{"compound": "(100) In1 N4 Sc1 Y2 surface", "space_group": "I4̄m2", "system": "d_slab = 7.2 Å", "method": "DFT-r2SCAN", "VBM depth below vacuum [eV]": 3.7}
{"compound": "Al2 Ga1 La1 O6", "space_group": "R3", "method": "DFT-r2SCAN", "volume [Å³ per atom]": 10}
{"compound": "(112̄0) B4 MgO surface", "system": "d_slab = 9.9 Å", "expt.": "MgO (Fm-3m): ionisation energy 9.1 eV (UPS)", "method": "r2SCAN+D4", "VBM depth below vacuum [eV]": 5.9}
{"compound": "HgZnSnSeS3", "space_group": "P1", "method": "DFT-HSE06", "remark": "doubtful: it includes the strain energy of another functional's geometry", "energy relative to the composition-weighted average of HgZnSnS₄ and HgZnSnSe₄ in their I4̄ forms [meV/atom]": 0.877}
{"compound": "wurtzite BeO", "expt.": "formation enthalpy -3.159 eV/atom (wurtzite, 298 K)", "method": "MACE-MPA-0 (machine-learned potential)", "formation energy from the elements [eV per atom]": -2.9}
{"compound": "(100) rutile GeO₂ surface", "system": "d_slab = 8.9 Å", "method": "DFT-r2SCAN", "VBM depth below vacuum [eV]": 8.8}
{"compound": "Cl2 N2 Sn1 Zr1", "space_group": "C2/m", "method": "PBE+D3(BJ)", "hole eff. mass (directional harmonic avg.) [m₀]": 1.615}
{"compound": "GeSiC2", "space_group": "R3m", "system": "(11-20) surface, 9.5 Å film", "method": "DFT-PBE", "theoretical VBM–CBM gap [eV]": 0.0}
{"compound": "(112̄0) Ga1 In1 N2 surface", "space_group": "P3m1", "system": "d_slab = 5.0 Å", "method": "DFT-PBEsol", "electron affinity χ [eV]": 4.7}
{"compound": "hexagonal Gd2O3", "space_group": "P-3m1", "system": "(0001) surface, 17.9 Å film", "method": "DFT-PBE", "VBM depth below vacuum [eV]": 5.9}
{"compound": "(112̄0) Ge2 Sb1 V1 surface", "space_group": "R3m", "system": "d_slab = 5.5 Å", "method": "DFT (LDA)", "WF [eV]": 4.4}
{"compound": "Bi1 Sb1 Se1 Te2", "space_group": "P1", "system": "neutral tellurium monovacancy (V_Te) (site 4 of 4), 30-atom host supercell", "method": "DFT-PBEsol", "average outward relaxation of the first-neighbor shell around the defect [angstrom]": -0.127, "maximum host-atom displacement [angstrom]": 0.669}
{"compound": "(110) B2 CoAl surface", "space_group": "Pm3̄m", "system": "d_slab = 8.1 Å", "method": "MEAM (force field)", "surface formation energy [J m-2]": 1.8}
{"compound": "Cd2 Se1 Te1", "space_group": "P4̄m2", "method": "bond-order (force field)", "incompressibility [GPa]": 44}
{"compound": "(001) O4 Ta1 Y1 surface", "space_group": "P2₁", "system": "d_slab = 5.3 Å", "method": "DFT-PBEsol", "VBM depth below vacuum [eV]": 3.6}
{"compound": "Hf1 O4 Ti1", "space_group": "Pc", "system": "neutral titanium monovacancy (V_Ti), 24-atom host supercell", "method": "AM05", "total spin moment m_s of the cell [μB]": 4, "max. atomic spin moment m_s [μB]": 0.827}